Simulation summary

[r2SCAN] Na_i in amorphous TiB2, largest interstitial voids as initial sites, relaxed, arithmetic mean over sites (remark: this method missed its lab check; a learned potential made the glass; the glass settled further at some sites; single hops understate the barrier to diffusion): lowest hopping barrier (single jump) = 3.91 eV
[HSE06 on r²SCAN geometries] In-Ga-Zn oxide (amorphous, 3:1:1 metal atomic ratio), O atom (bonded to 2 In and 1 Ga at 1.82 to 2.13 Å), melt-quench model no. 6, without defects (remark: such values missed their lab check; a learned potential made the glass): ¹⁷O quadrupole coupling constant (C_Q) = 6.23 MHz
[r²SCAN+rVV10] freestanding HfO2 membrane with (112) faces and 8 cation layers, derived from the tetragonal P42/nmc polymorph, Miller indices referred to a 3.6 × 3.6 × 5.2 Å cell, 3 HCl adsorbed per 36 Å² surface cell on each side (remark: not checked against measurements; it may have no barrier to the lower form; sensitive to the arrangement of H; only metastable): Δd_7,8/d_bulk (cation layers counted from the higher-vacuum-level face) = 1.7 %
[optB88-vdW//rev-vdW-DF2] decomposition of surface-bound O2 to 2 surface-bound oxygen atoms on Rh(111) already carrying 6.0 P per nm², slab area 1.01 × 10⁻¹⁴ cm² per cell (remark: the same calculation in rev-vdW-DF2 missed its lab check on clean surfaces' barriers; no saddle, as the path falls straight to the products; a reactant or product has no intact minimum): proposed-path peak energy vs. separately adsorbed products = 3.70 eV, top of the proposed energy profile, with the gas-phase reactant as the zero of energy = -1.21 eV
[rev-vdW-DF2] atomic I adsorbed on Ni/Si-terminated NiSi(111) precovered with 7.8 Ni per nm², 1.16 nm² cell: shortest I–Ni bond length between adsorbate and surface = 2.53 Å
[r²SCAN+rVV10] parallel-plate capacitor of wurtzite-type AlN(0001) with both Pt(111) plates grounded, 8 cation planes thick, fcc Pt strained to fit the film, single domain, with 1/3 O added for each outermost cation at its top interface, polarized away from the top interface, planes counted from the interface that the polarization points away from (remark: not checked against measurements; an electrode reconstructed; an interface reacted): cation ⟨q_Bader⟩ in cation layer 7 = 2.40 e, cation ⟨q_Bader⟩ in cation layer 8 = 2.35 e
[r²SCAN+rVV10] In/Ni(111) (single adatom) (remark: this method missed its lab check on barriers): ΔE_hop, easy direction = 0.048 eV
[r²SCAN+rVV10] a shorted capacitor of polar (Pca21) Hf0.5Zr0.5O2 (001) between Ta-ended TaN(111) electrodes, 8 cation planes thick, ordered alloy, rock-salt TaN strained to fit the film, abrupt single-domain model, polarization counted from cubic fluorite, with 1/2 N added for each outermost cation at its top interface, polarized toward the top interface (remark: not checked against measurements; an electrode reconstructed; the film became distorted at an interface): internal electric field along the film normal (positive along the polarization) = -0.6 MV/cm
[r²SCAN ΔSCF on HSE06 geometries] HfO2/GaN(0001), Hf atom (bonded to 5 O at 1.90 to 2.23 Å and 1 Ga at 2.96 Å; 1.9 Å from the defect's centre; 1.9 Å into the amorphous HfO2 from the interface at the Ga face (0001) of GaN) at an O vacancy (charge 0; 2.5 Å into the amorphous HfO2 from the interface at the Ga face (0001) of GaN) in a stack (remark: atoms' shifts narrowly missed their lab check; one small model of the interface; atoms move off their sites; the frozen core made Hf's shifts 21% too large in test molecules): Hf 4f BE shift vs. the same atom without the defect = -0.30 eV
[PBEsol] Ti atom adsorbed on Si-terminated C49-TiSi2(110), lowest-energy surface reconstruction found within the (1×1) cell (remark: not checked against measurements; its lowest form is Si vacancy plus Ti on Si's site plus 2 × Si adatom; a lower form of the defect may exist; may include the magnetism of the slab's underside; uses lower magnetic states in which it wasn't relaxed; this form of the face wouldn't be stable in equilibrium): 300 °C effective formation energy referred to the bulk crystal at stoichiometry = 1.14 eV
[r²SCAN on r²SCAN+rVV10 geometries] HfS2 (P-3m1) with As on 2.08% of the S sites (6.2×10²⁰ cm⁻³), bulk layered crystal, periodic array of neutral dopants, at the undoped r2SCAN+rVV10 lattice, no spin-orbit coupling (remark: not checked against measurements; one dopant per cell can't show mixed charge states): number of free charge carriers in the host bands per impurity atom = 0.00
[r²SCAN+rVV10 + harmonic transition-state theory on rescaled r²SCAN geometries and vibrations] rhodium silicide (Pnma), migration of the Cl interstitial, parallel to [010], the direction of highest diffusivity, at equilibrium Cl replaces one Si and pushes it off its site (remark: not checked against measurements; the small cell strains the saddle, raising its energy; the barrier for three-dimensional diffusion is at rougher settings; one hop wasn't confirmed by a DFT saddle, so a barrier may be higher; most of the impurity would be trapped at vacancies, so a measured diffusivity would be lower): common logarithm of the diffusion constant in m² s⁻¹ at 100 °C = -23.0, common logarithm of the diffusion constant in m² s⁻¹ at 400 °C = -15.7, common logarithm of the diffusion constant in m² s⁻¹ at 800 °C = -12.3, diffusion activation energy Q (from the slope of the Arrhenius plot at 400 °C) = 1.22 eV, log10 of the diffusion pre-exponential factor D0 (m²/s) at 400 °C = -6.6
[HSE06] near-interface O vacancy holding 2 H atoms at Al2O3 on (0001)-oriented 4H-SiC, depth 0.8 Å in a-Al2O3 from interface 1, on Si-face 4H-SiC (0001) (remark: one site in one model): net spin magnetic moment in charge state 0 = 0.00 μB
[r²SCAN+rVV10] HfF4(100), ligand transfer F* + Zn(CH3)2 → CH3* + ZnF(CH3), which hands CH3 to a top Hf atom (originally bonded to 6 F), 1.52 nm² cell (remark: the saddle covers only part of the step; the saddle may be that of another motion): ΔE_ZPE for the barrier measured from the adsorbed state = -0.01 eV, ZPE correction to ETS (referenced to separated reactants) = 0.06 eV
[PBEsol] boundary diffusion of Pt along the commensurate (coincidence) Cu(111)/3C-SiC(111) interface, Si termination, 13:9 lattice match, 13.9° rotation, strains of -1.4% and -1.4% in SiC (remark: the same calculation in r2SCAN missed its lab check; an idealized interface): segregation energy from the energetically most favorable site in bulk copper (negative if exothermic) = -0.43 eV
[HSE06-D3(BJ)//r²SCAN+rVV10] (2×1) Si(100) with one hydrogen atom chemisorbed on each atom of the surface dimers, etch step H2O2(g) → H2O (near the surface, with no covalent bond to it) + O (on the site's neighbour Si and a further Si), with the surface's Si-Si parted (the first reaction of H2O2 near the Si-Si back bond of (*Si)2(*SiH)SiH; biaxially strained by -2%), simulation box with 1.14 nm² in-plane area (remark: a structure isn't fully relaxed; its k-points omit Γ, so the gap may be too wide): calculated thin-slab band gap including surface states with the products adsorbed = 0.73 eV